With r2SCAN+D4, we obtain for Sb2As4Te3 [P-3m1] (remark: only rough, in a semimetal) a plasma frequency anisotropy ωp,mid/ωp,max along the principal axes of 1.
With r²SCAN, we obtain for NbMo2Ga [P42/mmc] a plasma frequency anisotropy ωp,mid/ωp,max along the principal axes of 0.85, a flat-surface solar absorptance of 38 %, a visible light transmittance of a film 10 nm thick of 16 %, a negative of the ratio of the real to the imaginary part of the permittivity at 633 nm of 0.00, a R(633 nm) of 56 % and a 633 nm reflectivity contrast between light polarizations of 1 points.
With r²SCAN, we obtain for Ca2Y3Zn2N5 [I4/mmm] a plasma frequency anisotropy ωp,mid/ωp,max along the principal axes of 1, a flat-surface solar absorptance of 68 %, a visible light transmittance of a film 10 nm thick of 64 %, a negative of the ratio of the real to the imaginary part of the permittivity at 633 nm of 0.00, a R(633 nm) of 20 % and a 633 nm reflectivity contrast between light polarizations of 5 points.
With r2SCAN+rVV10, we obtain for Cu2ZnGeTe3S [Cm] (remark: only rough, in a semimetal) a plasma frequency anisotropy ωp,mid/ωp,max along the principal axes of 0.68.
With r²SCAN, we obtain for Th4CN3 [Pm-3m] a plasma frequency anisotropy ωp,mid/ωp,max along the principal axes of 1, a flat-surface solar absorptance of 45 %, a visible light transmittance of a film 10 nm thick of 68 %, a negative of the ratio of the real to the imaginary part of the permittivity at 633 nm of 0.37, a R(633 nm) of 40 % and a 633 nm reflectivity contrast between light polarizations of 0 points.
Calculations on CuAl4 [I4/mmm] with r²SCAN yield a plasma frequency anisotropy ωp,mid/ωp,max along the principal axes of 1, a flat-surface solar absorptance of 15 %, a visible light transmittance of a film 10 nm thick of 8 %, a negative of the ratio of the real to the imaginary part of the permittivity at 350 nm of 2.76, a R(350 nm) of 86 % and a 350 nm reflectivity contrast between light polarizations of 2 points.
Calculations on ThTe [Fm-3m] with r2SCAN+rVV10 yield a plasma frequency anisotropy ωp,mid/ωp,max along the principal axes of 1, a flat-surface solar absorptance of 38 %, a visible light transmittance of a film 10 nm thick of 58 %, a negative of the ratio of the real to the imaginary part of the permittivity at 633 nm of 1.01, a R(633 nm) of 59 % and a 633 nm reflectivity contrast between light polarizations of 0 points.
Calculations on TiSe [P-6m2] with r2SCAN+D4 (remark: only rough, in a semimetal) yield a plasma frequency anisotropy ωp,mid/ωp,max along the principal axes of 0.88.
With r²SCAN, we obtain for CuAl5 [Cmcm] a plasma frequency anisotropy ωp,mid/ωp,max along the principal axes of 0.84, a flat-surface solar absorptance of 13 %, a visible light transmittance of a film 10 nm thick of 9 %, a negative of the ratio of the real to the imaginary part of the permittivity at 633 nm of 1.75, a R(633 nm) of 88 % and a 633 nm reflectivity contrast between light polarizations of 2 points.
With r²SCAN, we obtain for Cu14Zn9Si3 [R3m] a plasma frequency anisotropy ωp,mid/ωp,max along the principal axes of 0.96, a flat-surface solar absorptance of 32 %, a visible light transmittance of a film 10 nm thick of 16 %, a negative of the ratio of the real to the imaginary part of the permittivity at 633 nm of 0.39, a R(633 nm) of 67 % and a 633 nm reflectivity contrast between light polarizations of 6 points.
Calculations on Nd4SbTe3 [Pm-3m] with r²SCAN yield a plasma frequency anisotropy ωp,mid/ωp,max along the principal axes of 1, a flat-surface solar absorptance of 52 %, a visible light transmittance of a film 10 nm thick of 65 %, a negative of the ratio of the real to the imaginary part of the permittivity at 633 nm of 0.00, a R(633 nm) of 15 % and a 633 nm reflectivity contrast between light polarizations of 0 points.
Calculations on Ta3H2 [Cccm] with r2SCAN+rVV10 yield a plasma frequency anisotropy ωp,mid/ωp,max along the principal axes of 0.94, a flat-surface solar absorptance of 43 %, a visible light transmittance of a film 10 nm thick of 22 %, a negative of the ratio of the real to the imaginary part of the permittivity at 633 nm of 0.00, a R(633 nm) of 54 % and a 633 nm reflectivity contrast between light polarizations of 3 points.
With r²SCAN, we obtain for Np2Fe3Co [P63/mmc] a plasma frequency anisotropy ωp,mid/ωp,max along the principal axes of 0.86, a flat-surface solar absorptance of 38 %, a visible light transmittance of a film 10 nm thick of 16 %, a negative of the ratio of the real to the imaginary part of the permittivity at 633 nm of 0.04, a R(633 nm) of 60 % and a 633 nm reflectivity contrast between light polarizations of 2 points.
Calculations on Cu11CoIn4S16 [P-4m2] with r2SCAN+rVV10 yield a plasma frequency anisotropy ωp,mid/ωp,max along the principal axes of 1, a flat-surface solar absorptance of 64 %, a visible light transmittance of a film 200 nm thick of 4 %, a negative of the ratio of the real to the imaginary part of the permittivity at 555 nm of 0.00, a R(555 nm) of 13 % and a 555 nm reflectivity contrast between light polarizations of 2 points.
Calculations on La2Cd17 [R-3m] with r²SCAN yield a plasma frequency anisotropy ωp,mid/ωp,max along the principal axes of 0.99, a flat-surface solar absorptance of 32 %, a visible light transmittance of a film 10 nm thick of 17 %, a negative of the ratio of the real to the imaginary part of the permittivity at 633 nm of 0.46, a R(633 nm) of 68 % and a 633 nm reflectivity contrast between light polarizations of 1 points.
Calculations on TaW2Si4N9 [P3m1] with r²SCAN (remark: only rough, in a semimetal) yield a plasma frequency anisotropy ωp,mid/ωp,max along the principal axes of 1.
Calculations on Pt2Ga3Ge [Pnma] with r²SCAN yield a plasma frequency anisotropy ωp,mid/ωp,max along the principal axes of 0.95, a flat-surface solar absorptance of 28 %, a visible light transmittance of a film 10 nm thick of 38 %, a negative of the ratio of the real to the imaginary part of the permittivity at 800 nm of 1.53, a R(800 nm) of 81 % and a 800 nm reflectivity contrast between light polarizations of 1 points.
Calculations on CuAl2 [Immm] with r²SCAN yield a plasma frequency anisotropy ωp,mid/ωp,max along the principal axes of 0.93, a flat-surface solar absorptance of 17 %, a visible light transmittance of a film 10 nm thick of 21 %, a negative of the ratio of the real to the imaginary part of the permittivity at 633 nm of 1.51, a R(633 nm) of 80 % and a 633 nm reflectivity contrast between light polarizations of 9 points.
With r2SCAN+rVV10, we obtain for Pt2S3 [R-3m] a plasma frequency anisotropy ωp,mid/ωp,max along the principal axes of 1, a flat-surface solar absorptance of 50 %, a visible light transmittance of a film 10 nm thick of 22 %, a negative of the ratio of the real to the imaginary part of the permittivity at 633 nm of 0.00, a R(633 nm) of 49 % and a 633 nm reflectivity contrast between light polarizations of 7 points.
With r²SCAN, we obtain for IrTe2 [P-1] a plasma frequency anisotropy ωp,mid/ωp,max along the principal axes of 0.68, a flat-surface solar absorptance of 49 %, a negative of the ratio of the real to the imaginary part of the permittivity at 1550 nm of 0.00, a R(1550 nm) of 52 % and a 1550 nm reflectivity contrast between light polarizations of 14 points.
Calculations on BaN4 [Pnma] (wavelength: 532, thickness: 10) with r²SCAN (remark: only rough, in a semimetal) yield a plasma frequency anisotropy ωp,mid/ωp,max along the principal axes of 0.96.
Calculations on Ca2LaY5Te8 [R-3m] with r2SCAN+rVV10 yield a plasma frequency anisotropy ωp,mid/ωp,max along the principal axes of 1, a flat-surface solar absorptance of 56 %, a visible light transmittance of a film 200 nm thick of 3 %, a negative of the ratio of the real to the imaginary part of the permittivity at 555 nm of 0.00, a R(555 nm) of 12 % and a 555 nm reflectivity contrast between light polarizations of 7 points.
Calculations on CuAu3Ga4Al4 [P-43m] with r²SCAN yield a plasma frequency anisotropy ωp,mid/ωp,max along the principal axes of 1, a flat-surface solar absorptance of 31 %, a visible light transmittance of a film 10 nm thick of 35 %, a negative of the ratio of the real to the imaginary part of the permittivity at 633 nm of 0.32, a R(633 nm) of 48 % and a 633 nm reflectivity contrast between light polarizations of 0 points.
With r²SCAN, we obtain for Pd2Al2GeSi [Pnma] a plasma frequency anisotropy ωp,mid/ωp,max along the principal axes of 0.83, a flat-surface solar absorptance of 35 %, a visible light transmittance of a film 10 nm thick of 38 %, a negative of the ratio of the real to the imaginary part of the permittivity at 800 nm of 1.43, a R(800 nm) of 75 % and a 800 nm reflectivity contrast between light polarizations of 3 points.
With r²SCAN, we obtain for Na8CaPd [Cmcm] a plasma frequency anisotropy ωp,mid/ωp,max along the principal axes of 0.88, a flat-surface solar absorptance of 13 %, a visible light transmittance of a film 10 nm thick of 75 %, a negative of the ratio of the real to the imaginary part of the permittivity at 633 nm of 4.98, a R(633 nm) of 89 % and a 633 nm reflectivity contrast between light polarizations of 4 points.
Calculations on La2Bi2Ti2O3 [I4/mmm] with r²SCAN (remark: only rough, in a semimetal) yield a plasma frequency anisotropy ωp,mid/ωp,max along the principal axes of 0.51.
With r²SCAN, we obtain for Cu37Ga9Si6 [R3m] a plasma frequency anisotropy ωp,mid/ωp,max along the principal axes of 0.97, a flat-surface solar absorptance of 31 %, a visible light transmittance of a film 10 nm thick of 18 %, a negative of the ratio of the real to the imaginary part of the permittivity at 633 nm of 0.57, a R(633 nm) of 70 % and a 633 nm reflectivity contrast between light polarizations of 2 points.
With r²SCAN, we obtain for Ta3S4 [P63/m] a plasma frequency anisotropy ωp,mid/ωp,max along the principal axes of 0.30, a flat-surface solar absorptance of 57 %, a visible light transmittance of a film 10 nm thick of 32 %, a negative of the ratio of the real to the imaginary part of the permittivity at 633 nm of 0.00, a R(633 nm) of 44 % and a 633 nm reflectivity contrast between light polarizations of 9 points.
With r²SCAN, we obtain for cubic perovskite BaMoO3 [Pm-3m] a plasma frequency anisotropy ωp,mid/ωp,max along the principal axes of 0.37, a flat-surface solar absorptance of 51 %, a visible light transmittance of a film 10 nm thick of 75 %, a negative of the ratio of the real to the imaginary part of the permittivity at 633 nm of 1.05, a R(633 nm) of 61 % and an average interband ε2 from 800 to 2500 nm of 5.7.
With r²SCAN, we obtain for Ti5Ge3 [P63/mcm] a plasma frequency anisotropy ωp,mid/ωp,max along the principal axes of 0.71, a flat-surface solar absorptance of 46 %, a visible light transmittance of a film 10 nm thick of 25 %, a negative of the ratio of the real to the imaginary part of the permittivity at 555 nm of 0.14, a R(555 nm) of 54 % and a 555 nm reflectivity contrast between light polarizations of 13 points.
With r2SCAN+rVV10, we obtain for InSb10Te [P3m1] a plasma frequency anisotropy ωp,mid/ωp,max along the principal axes of 1, a flat-surface solar absorptance of 33 %, a visible light transmittance of a film 10 nm thick of 10 %, a negative of the ratio of the real to the imaginary part of the permittivity at 633 nm of 0.10, a R(633 nm) of 65 % and a 633 nm reflectivity contrast between light polarizations of 5 points.
Calculations on W2Be2C3 [P63/mmc] with r²SCAN (remark: only rough, in a semimetal) yield a plasma frequency anisotropy ωp,mid/ωp,max along the principal axes of 1.